At the r2SCAN meta-GGA level, MnNi4Si5Ge (Cm) shows a formation energy of -0.20 eV per atom.
According to DFT (PBEsol), an intermetallic TiV2Ru(110) slab (F-43m) (film 4.2 angstroms in thickness) has a work function of 4.46 eV.
According to MACE-MPA-0 (machine-learned potential), a (100) slab of CaFeCoC2 (calcium iron cobalt carbide) (I-4m2) (film 6.8 angstroms in thickness) has a surface energy of 1.84 J/m².
At the DFT (PBEsol) level, MgHgZnCdS4 (Cm) (remark: doubtful) shows a mean electronic relative permittivity of 6.516 and a long-wavelength refractive index (mean over directions) of 2.553.
At the PET-OMAD-S (machine-learned potential) level, AgIn2AsSe2 (I-4m2) shows a lowest optical phonon at the zone centre (negative if imaginary) of 37.30 cm⁻¹.
According to rev-vdW-DF2, a Nb(Zr) center (site 1 of 2) in ZrNiSi (zirconium nickel silicide) (Imm2) (on 1 of 8 sublattice sites) has a density of states within about 0.4 eV of the Fermi level of 0.576 states/eV per atom.
According to BEEF-vdW, a neutral N(i) center in intermetallic VNi2Ga (P63/mmc) (calculated in a cell of 32 atoms) has a density of states within about 0.4 eV of the Fermi level of 0.759 states/eV per atom.
At the TM level, Si4As3NO2 (P1) (remark: doubtful: it includes the strain energy of another functional's geometry) shows an energy of mixing from Si2N2O and Si2As2O in the Cmc21 structure of 100.7 meV/atom.
According to MACE-MPA-0 (machine-learned potential), a neutral O(i) center in strontium stannate (C2221) (vs. pure elements, 40 atoms/cell) has a formation energy of 0.08 eV.
According to DFT (PBEsol), a Gd(Ti) center in cubic STO (Pm-3m) (on 1 of 8 sublattice sites) has a net spin moment of the cell of 6 μB and a largest spin moment on one atom of 6.334 μB.
According to HISS, a (11-20) slab of Ta2Nb2C3 (tantalum niobium carbide) (R-3m) (film 7.8 angstroms in thickness) (remark: doubtful: it includes the strain energy of another functional's geometry) has a surface energy of 3.74 J/m².
According to PET-MAD-S 1.6 (machine-learned potential), an intermetallic RhPtPd4(001) slab (C2/m) (film 12.6 angstroms in thickness) has a surface energy of 2.24 J/m².
At the HSE06 hybrid DFT level, a (11-20) slab of SrMg2As2 (strontium magnesium arsenide) (P-3m1) (film 8.8 angstroms in thickness) shows a calculated band gap of 1.88 eV.
At the HSE06 hybrid DFT level, O substituting for N (5-fold site) in K2BC3N3 (Fdd2) (1 in 12) (remark: doubtful: the result may have an error that comes from the set-up or the analysis) shows a calculated widest gap near the Fermi level of 2.440 eV.
At the r2SCAN meta-GGA level, a RbCuFCl2(100) slab (I4/mcm) (film 10.9 angstroms in thickness) shows a surface energy of 0.24 J/m².
According to AM05, TaRh2Ni (I4/mmm) has a volume of 13.6 Å³ per atom.
According to DFT (PBEsol), a Nb(Ta) center (site 2 of 2) in Ta3Ti2VC6 (tantalum titanium vanadium carbide) (P-1) (on 1 of 6 sublattice sites) has a density of states within about 0.4 eV of the Fermi level of 0.350 states/eV per atom.
According to PET-OMat-S (machine-learned potential), a Br(S) center (site 5 of 5) in Pb2Sn2HgS5 (lead tin mercury sulfide) (Cm) (on 1 of 15 sublattice sites) has a substitution energy of -0.35 eV.
At the mBEEF level, the (100) surface of ThCr2Si2-type SrCo2Si2 (I4/mmm) (5.8 Å film) shows a work function of 3.75 eV.
At the HSE06 hybrid DFT level, a neutral O(i) center in NaAgF4 (sodium silver fluoride) (I4/mcm) (vs. pure elements, 24 atoms/cell) (remark: doubtful: it includes the strain energy of another functional's geometry) shows a formation energy of 2.50 eV.
At the DFT (PBEsol) level, Pd6NiAl2 (Fmmm) (remark: without LO-TO splitting) shows a highest zone-center phonon frequency of 325 cm⁻¹.
According to HSE06 hybrid DFT, a (110) slab of ThNiSi (thorium nickel silicide) (I41md) (film 10.0 angstroms in thickness) has a work function of 3.52 eV.
According to HSE06 hybrid DFT, an intermetallic PtNiZn3(010) slab (C2/c) (film 13.6 angstroms in thickness) has a calculated band gap of 0.00 eV.
At the GAM level, an Al(Pb) center (site 2 of 3) in Pb4Hf3TiO12 (lead hafnium titanium oxide) (Pm) (12.5% Al doping) shows a net spin moment of the cell of 1.002 μB and a largest spin moment on one atom of 0.785 μB.
At the DFT (PBEsol) level, a neutral Sn-on-Br antisite in La5Sn3Br (P63/mcm) (36-atom cell, from the pure elements) shows a formation energy of 2.89 eV.
At the r2SCAN+rVV10 level, a neutral Fe(Ni) center in intermetallic FeNi2 (P-3m1) (supercell of 27 atoms, under iron-rich conditions) (remark: doubtful: it includes the strain energy of another functional's geometry) shows a formation energy of -0.08 eV.
According to BLYP+D3(BJ), Ba2ZnAsSb (Cmc21) (remark: doubtful: it includes the strain energy of another functional's geometry) has a formation energy of -1.01 eV per atom.
At the r2SCAN meta-GGA level, a neutral Al vacancy in In2GaAlSb4 (P-4m2) (32-atom cell) shows a mean outward shift of the defect site's first shell of neighbours of -0.234 Å and a largest shift of a host atom of 0.249 Å.
According to DFT (PBEsol), La4Y4BiSb3 (lanthanum yttrium bismuth antimonide) (I4mm) has a bulk modulus of 60 GPa.
At the DFT-LDA level, a (001) slab of CsVSe2 (cesium vanadium selenide) (C2/c) (film 8.0 angstroms in thickness) shows a net magnetic moment of 0.49 μB per atom.
At the optPBE-vdW level, a (010) film of intermetallic Hf3Ti2In (t_film ≈ 13 Å, surface ∥ parent {110}_tet) shows a density of states within about 0.2 eV of the Fermi level of 1.573 states/eV per atom.
According to r2SCAN meta-GGA, a Sc(Rh) center in B2 rhodium aluminide (on 1 of 16 sublattice sites) has a lattice constant a of 3.002 Å, a mean distance from the doped site to its 8 nearest neighbours of 2.726 Å and a change in volume per atom of 2.447 %.